Computed values

Q: What does ωB97M-V/SMD//B3LYP-D4 with 12 explicit outer waters and a learned potential's vibrations give for the aqueous conversion of [Sr(C4H4O6)(H2O)6] (square antiprismatic, singlet, ligand bound by 2 carboxyl O, protonated at alcohol O ×2) to [Sr(C4H4O6)(H2O)5] (square antiprismatic, singlet, ligand bound by 2 alcohol OH and 1 carboxyl O, protonated at coordinated alcohol O ×2) (balanced by liquid water; ligand, in any protonation state: L-tartrate) (remark: not checked against measurements; unsure by about 10 kJ/mol)?
A: The Gibbs energy change under standard-state conditions at 25 °C is 9.0 kJ/mol.

Task: estimate the ωB97M-V/SMD//B3LYP-D4 with 12 explicit outer waters and a learned potential's vibrations result for the aqueous conversion of [Cu(C6H12NO4)(H2O)2]⁺ (octahedral, doublet, ligand bound by 2 alcohol OH, 1 amine N and 1 carboxyl O, protonated at coordinated alcohol O ×2) to [Cu(C6H12NO4)(H2O)3]⁺ (octahedral, doublet, ligand bound by 1 alcohol OH, 1 amine N and 1 carboxyl O, protonated at alcohol O and coordinated alcohol O) (balanced by liquid water; ligand, in any protonation state: bicinate) (remark: not checked against measurements; unsure by about 10 kJ/mol).
Answer: Gibbs energy change under standard-state conditions at 25 °C 12.0 kJ/mol

Q: What does LC-ωPBE-D3(BJ)/SMD//B3LYP-D4 with no outer waters give for the aqueous conversion of [GeCl2(H2O)] (trigonal pyramidal, singlet) to [GeCl2(H2O)2] (seesaw, singlet) (balanced by liquid water) (remark: not checked against measurements)?
A: The Gibbs energy change under standard-state conditions at 25 °C is 17.4 kJ/mol.

Q: What does PBE0-D3(BJ)/SMD//B3LYP-D4 with no outer waters give for the aqueous conversion of [Ru(C2O4)3]³⁻ (octahedral, doublet, ligand bound by 6 carboxyl O) to [Ru(C2O4)3(H2O)]³⁻ (octahedral, doublet, ligand bound by 5 carboxyl O) (balanced by liquid water; ligand, in any protonation state: oxalate) (remark: not checked against measurements)?
A: The Gibbs energy change under standard-state conditions at 25 °C is 33.7 kJ/mol.

Q: What does PBE0-D3(BJ)/SMD//B3LYP-D4 with no outer waters give for the aqueous conversion of [Cr(C2H8NO)(OH)(H2O)4]³⁺ (octahedral, quartet, ligand bound by 1 alcohol OH, protonated at amine N and coordinated alcohol O) to [Cr(C2H7NO)(H2O)5]³⁺ (octahedral, quartet, ligand bound by 1 alcohol O, protonated at amine N) (balanced by liquid water; ligand, in any protonation state: ethanolamine) (remark: not checked against measurements)?
A: The Gibbs energy change under standard-state conditions at 25 °C is -0.1 kJ/mol.

Q: What does LC-ωPBE-D3(BJ)/SMD//B3LYP-D4 with no outer waters give for the aqueous conversion of [La(C2O4)2(H2O)4]⁻ (dodecahedral, singlet, ligand bound by 4 carboxyl O) to [La(C2O4)2(H2O)5]⁻ (square antiprismatic, singlet, ligand bound by 3 carboxyl O) (balanced by liquid water; ligand, in any protonation state: oxalate) (remark: not checked against measurements)?
A: The Gibbs energy change under standard-state conditions at 25 °C is 21.8 kJ/mol.

Q: What does LC-ωPBE-D3(BJ)/SMD//B3LYP-D4 with no outer waters give for the aqueous conversion of [Sn(C2H8NO)2(OH)2]²⁺ (distorted seesaw, singlet, ligand bound by 2 alcohol OH, protonated at amine N ×2 and coordinated alcohol O ×2) to [Sn(C2H7NO)(C2H8NO)(OH)]²⁺ (seesaw, singlet, ligand bound by 2 alcohol OH and 1 amine N, protonated at amine N and coordinated alcohol O ×2) (balanced by liquid water; ligand, in any protonation state: ethanolamine) (remark: not checked against measurements)?
A: The Gibbs energy change under standard-state conditions at 25 °C is -1.3 kJ/mol.

Task: estimate the ωB97M-V/SMD//B3LYP-D4 with no outer waters result for the aqueous conversion of [Y(C3H2O4)2(H2O)5]⁻ (square antiprismatic, singlet, ligand bound by 3 carboxyl O) to [Y(C3H2O4)2(H2O)6]⁻ (dodecahedral, singlet, ligand bound by 2 carboxyl O) (balanced by liquid water; ligand, in any protonation state: malonate) (remark: not checked against measurements).
Answer: Gibbs energy change under standard-state conditions at 25 °C 19.4 kJ/mol

Q: What does PBE0-D3(BJ)/SMD//B3LYP-D4 with no outer waters give for the aqueous conversion of [TiO(C2H3NO2)(OH)2]²⁻ (distorted square pyramidal, singlet, ligand bound by 1 O on N and 1 carbonyl O) to [TiO(C2H4NO2)(OH)3]²⁻ (octahedral, singlet, ligand bound by 1 O on N and 1 carbonyl O, protonated at amide N) (balanced by liquid water; ligand, in any protonation state: acetohydroxamate) (remark: not checked against measurements)?
A: The Gibbs energy change under standard-state conditions at 25 °C is 28.5 kJ/mol.

Q: What does PBE0-D3(BJ)/SMD//B3LYP-D4 with no outer waters give for the aqueous conversion of [Zr(HPO4)(OH)(H2O)4]⁺ (pentagonal bipyramidal, singlet, ligand bound by 2 phosphoryl O, protonated at phosphoryl O) to [Zr(H2PO4)(OH)2(H2O)3]⁺ (octahedral, singlet, ligand bound by 1 phosphoryl O, protonated at phosphoryl O ×2) (balanced by liquid water; ligand, in any protonation state: phosphate) (remark: not checked against measurements)?
A: The Gibbs energy change under standard-state conditions at 25 °C is 7.3 kJ/mol.

Q: What does ωB97M-V/SMD//B3LYP-D4 with no outer waters give for the aqueous conversion of [Ba(C2H3O2)(H2O)8]⁺ (tricapped trigonal prismatic, singlet, ligand bound by 1 carboxyl O) to [Ba(C2H3O2)(H2O)7]⁺ (tricapped trigonal prismatic, singlet, ligand bound by 2 carboxyl O) (balanced by liquid water; ligand, in any protonation state: acetate) (remark: not checked against measurements)?
A: The Gibbs energy change under standard-state conditions at 25 °C is -6.6 kJ/mol.

Q: What does r²SCAN-D4/SMD//B3LYP-D4 with no outer waters give for the aqueous conversion of [Hf(C6H4O2)2(H2O)3] (distorted pentagonal bipyramidal, singlet, ligand bound by 4 phenolic O) to [Hf(C6H4O2)(C6H5O2)(OH)(H2O)3] (pentagonal bipyramidal, singlet, ligand bound by 3 phenolic O, protonated at phenolic O) (balanced by liquid water; ligand, in any protonation state: catecholate) (remark: not checked against measurements)?
A: The Gibbs energy change under standard-state conditions at 25 °C is 11.5 kJ/mol.

Task: estimate the LC-ωPBE-D3(BJ)/SMD//B3LYP-D4 with no outer waters result for the aqueous conversion of [NbO(C10H13N2O8)(H2O)] (distorted pentagonal bipyramidal, singlet, ligand bound by 2 amine N and 3 carboxyl O, protonated at carboxyl O) to [Nb(C10H12N2O8)(OH)] (pentagonal bipyramidal, singlet, ligand bound by 2 amine N and 4 carboxyl O) (balanced by liquid water; ligand, in any protonation state: ethylenediaminetetraacetate) (remark: not checked against measurements).
Answer: Gibbs energy change under standard-state conditions at 25 °C -13.5 kJ/mol

Q: What does LC-ωPBE-D3(BJ)/SMD//B3LYP-D4 with no outer waters give for the aqueous conversion of [Sn(C6H5O2)(H2O)2]⁺ (distorted seesaw, singlet, ligand bound by 1 phenolic O and 1 phenolic OH, protonated at coordinated phenolic O) to [Sn(C6H5O2)(H2O)3]⁺ (seesaw, singlet, ligand bound by 1 phenolic O, protonated at phenolic O) (balanced by liquid water; ligand, in any protonation state: catecholate) (remark: not checked against measurements)?
A: The Gibbs energy change under standard-state conditions at 25 °C is 22.8 kJ/mol.

Q: What does ωB97M-V/SMD//B3LYP-D4 with no outer waters give for the aqueous conversion of [Co(C2H4NO2)(OH)(H2O)3]⁺ (octahedral, singlet, ligand bound by 1 amine N and 1 carboxyl O) to [Co(C2H4NO2)(OH)(H2O)3]⁺ (octahedral, quintet, ligand bound by 1 amine N and 1 carboxyl O) (ligand, in any protonation state: glycinate) (remark: not checked against measurements)?
A: The Gibbs energy change under standard-state conditions at 25 °C is 37.8 kJ/mol.

Q: What does PBE0-D3(BJ)/SMD//B3LYP-D4 with no outer waters give for the aqueous conversion of [Hg(C3H2O4)2(H2O)]²⁻ (distorted seesaw, singlet, ligand bound by 3 carboxyl O) to [Hg(C3H2O4)2(H2O)2]²⁻ (trigonal bipyramidal, singlet, ligand bound by 3 carboxyl O) (balanced by liquid water; ligand, in any protonation state: malonate) (remark: not checked against measurements)?
A: The Gibbs energy change under standard-state conditions at 25 °C is 13.9 kJ/mol.

Q: What does LC-ωPBE-D3(BJ)/SMD//B3LYP-D4 with no outer waters give for the aqueous conversion of [Ce(C3H2O4)3(H2O)2]³⁻ (distorted square antiprismatic, doublet, ligand bound by 6 carboxyl O) to [Ce(C3H2O4)3]³⁻ (octahedral, doublet, ligand bound by 6 carboxyl O) (balanced by liquid water; ligand, in any protonation state: malonate) (remark: not checked against measurements)?
A: The Gibbs energy change under standard-state conditions at 25 °C is -10.2 kJ/mol.

Q: What does ωB97M-V/SMD//B3LYP-D4 with no outer waters give for the aqueous conversion of [Sr(C2HO4)(H2O)6]⁺ (dodecahedral, singlet, ligand bound by 2 carboxyl O, protonated at carboxyl O) to [Sr(C2HO4)(H2O)5]⁺ (pentagonal bipyramidal, singlet, ligand bound by 2 carboxyl O, protonated at carboxyl O) (balanced by liquid water; ligand, in any protonation state: oxalate) (remark: not checked against measurements)?
A: The Gibbs energy change under standard-state conditions at 25 °C is 11.0 kJ/mol.

Q: What does LC-ωPBE-D3(BJ)/SMD//B3LYP-D4 with no outer waters give for the aqueous conversion of [Co(C7H4O3)(H2O)4] (octahedral, quartet, ligand bound by 1 carboxyl O and 1 phenolic O) to [Co(C7H4O3)(H2O)5] (octahedral, quartet, ligand bound by 1 carboxyl O) (balanced by liquid water; ligand, in any protonation state: salicylate) (remark: not checked against measurements)?
A: The Gibbs energy change under standard-state conditions at 25 °C is 38.6 kJ/mol.

Task: estimate the ωB97M-V/SMD//B3LYP-D4 with no outer waters result for the aqueous conversion of [Sc(C6H5O2)(H2O)6]²⁺ (pentagonal bipyramidal, singlet, ligand bound by 1 phenolic O, protonated at phenolic O) to [Sc(C6H5O2)(H2O)7]²⁺ (dodecahedral, singlet, ligand bound by 1 phenolic O, protonated at phenolic O) (balanced by liquid water; ligand, in any protonation state: catecholate) (remark: not checked against measurements).
Answer: Gibbs energy change under standard-state conditions at 25 °C 8.8 kJ/mol

Q: What does ωB97M-V/SMD//B3LYP-D4 with 12 explicit outer waters and a learned potential's vibrations give for the aqueous conversion of [Cd(C4H5O6)(H2O)6]⁺ (capped trigonal prismatic, singlet, ligand bound by 1 carboxyl O, protonated at alcohol O ×2 and carboxyl O) to [Cd(C4H5O6)(H2O)5]⁺ (octahedral, singlet, ligand bound by 1 carboxyl O, protonated at alcohol O ×2 and carboxyl O) (balanced by liquid water; ligand, in any protonation state: L-tartrate) (remark: not checked against measurements; unsure by about 10 kJ/mol)?
A: The Gibbs energy change under standard-state conditions at 25 °C is 15.0 kJ/mol.

Q: What does LC-ωPBE-D3(BJ)/SMD//B3LYP-D4 with no outer waters give for the aqueous conversion of [ReO2(C6H6O7)(OH)(H2O)] (distorted octahedral, singlet, ligand bound by 1 alcohol O and 1 carboxyl O, protonated at carboxyl O ×2) to [ReO2(C6H6O7)(OH)] (octahedral, singlet, ligand bound by 1 alcohol O and 2 carboxyl O, protonated at carboxyl O ×2) (balanced by liquid water; ligand, in any protonation state: citrate) (remark: not checked against measurements)?
A: The Gibbs energy change under standard-state conditions at 25 °C is -19.4 kJ/mol.

Task: estimate the ωB97M-V/SMD//B3LYP-D4 with 12 explicit outer waters and a learned potential's vibrations result for the aqueous conversion of [Zn(C6H6NO6)(H2O)2]⁻ (octahedral, singlet, ligand bound by 1 amine N and 3 carboxyl O) to [Zn(C6H6NO6)(H2O)]⁻ (trigonal bipyramidal, singlet, ligand bound by 1 amine N and 3 carboxyl O) (balanced by liquid water; ligand, in any protonation state: nitrilotriacetate) (remark: not checked against measurements; unsure by about 10 kJ/mol).
Answer: Gibbs energy change under standard-state conditions at 25 °C 11.0 kJ/mol

Task: estimate the LC-ωPBE-D3(BJ)/SMD//B3LYP-D4 with no outer waters result for the aqueous conversion of [Ca(C2O4)(OH)(H2O)6]⁻ (distorted dodecahedral, singlet, ligand bound by 1 carboxyl O) to [Ca(C2O4)(OH)(H2O)4]⁻ (capped trigonal prismatic, singlet, ligand bound by 2 carboxyl O) (balanced by liquid water; ligand, in any protonation state: oxalate) (remark: not checked against measurements).
Answer: Gibbs energy change under standard-state conditions at 25 °C -31.5 kJ/mol

Q: What does ωB97M-V/SMD//B3LYP-D4 with no outer waters give for the aqueous conversion of [La(C6H5O7)(OH)(H2O)5]⁻ (square antiprismatic, singlet, ligand bound by 2 carboxyl O, protonated at alcohol O) to [La(C6H5O7)(OH)(H2O)3]⁻ (pentagonal bipyramidal, singlet, ligand bound by 1 alcohol OH and 2 carboxyl O, protonated at coordinated alcohol O) (balanced by liquid water; ligand, in any protonation state: citrate) (remark: not checked against measurements)?
A: The Gibbs energy change under standard-state conditions at 25 °C is -18.7 kJ/mol.

Task: estimate the r²SCAN-D4/SMD//B3LYP-D4 with no outer waters result for the aqueous conversion of [Sc(C6H5O7)(OH)(H2O)3]⁻ (distorted capped trigonal prismatic, singlet, ligand bound by 1 alcohol OH and 2 carboxyl O, protonated at coordinated alcohol O) to [Sc(C6H5O7)(OH)(H2O)2]⁻ (octahedral, singlet, ligand bound by 1 alcohol OH and 2 carboxyl O, protonated at coordinated alcohol O) (balanced by liquid water; ligand, in any protonation state: citrate) (remark: not checked against measurements).
Answer: Gibbs energy change under standard-state conditions at 25 °C -9.8 kJ/mol

Q: What does LC-ωPBE-D3(BJ)/SMD//B3LYP-D4 with no outer waters give for the aqueous conversion of [Ta(C5H8NO4)(OH)4(H2O)] (octahedral, singlet, ligand bound by 1 carboxyl O, protonated at amine N) to [Ta(C5H8NO4)(OH)4] (octahedral, singlet, ligand bound by 2 carboxyl O, protonated at amine N) (balanced by liquid water; ligand, in any protonation state: L-glutamate) (remark: not checked against measurements)?
A: The Gibbs energy change under standard-state conditions at 25 °C is -19.5 kJ/mol.

Task: estimate the LC-ωPBE-D3(BJ)/SMD//B3LYP-D4 with no outer waters result for the aqueous conversion of [Cu(C3H4N2)3(H2O)2]²⁺ (square pyramidal, doublet, ligand bound by 3 ring N, protonated at ring N ×3) to [Cu(C3H4N2)3(H2O)3]²⁺ (octahedral, doublet, ligand bound by 3 ring N, protonated at ring N ×3) (balanced by liquid water; ligand, in any protonation state: imidazole) (remark: not checked against measurements).
Answer: Gibbs energy change under standard-state conditions at 25 °C 11.2 kJ/mol

Task: estimate the LC-ωPBE-D3(BJ)/SMD//B3LYP-D4 with no outer waters result for the aqueous conversion of [La(C2H3O2)(OH)(H2O)7]⁺ (capped square antiprismatic, singlet, ligand bound by 1 carboxyl O) to [La(C2H3O2)(OH)(H2O)4]⁺ (pentagonal bipyramidal, singlet, ligand bound by 2 carboxyl O) (balanced by liquid water; ligand, in any protonation state: acetate) (remark: not checked against measurements).
Answer: Gibbs energy change under standard-state conditions at 25 °C -25.0 kJ/mol

Task: estimate the ωB97M-V/SMD//B3LYP-D4 with no outer waters result for the aqueous conversion of [Mn(C3H2O4)(H2O)4]⁺ (octahedral, quintet, ligand bound by 2 carboxyl O) to [Mn(C3H3O4)(OH)(H2O)4]⁺ (octahedral, quintet, ligand bound by 1 carboxyl O, protonated at carboxyl O) (balanced by liquid water; ligand, in any protonation state: malonate) (remark: not checked against measurements).
Answer: Gibbs energy change under standard-state conditions at 25 °C 23.8 kJ/mol

Task: estimate the LC-ωPBE-D3(BJ)/SMD//B3LYP-D4 with no outer waters result for the aqueous conversion of [Ce(NO3)(H2O)7]²⁺ (capped square antiprismatic, doublet, ligand bound by 2 O) to [Ce(NO3)(H2O)6]²⁺ (dodecahedral, doublet, ligand bound by 2 O) (balanced by liquid water; ligand, in any protonation state: nitrate) (remark: not checked against measurements).
Answer: Gibbs energy change under standard-state conditions at 25 °C -3.4 kJ/mol

Q: What does r²SCAN-D4/SMD//B3LYP-D4 with no outer waters give for the aqueous conversion of [Sn(NH3)(OH)(H2O)2]⁺ (distorted seesaw, singlet) to [Sn(NH3)(OH)(H2O)3]⁺ (square pyramidal, singlet) (balanced by liquid water) (remark: not checked against measurements)?
A: The Gibbs energy change under standard-state conditions at 25 °C is 15.7 kJ/mol.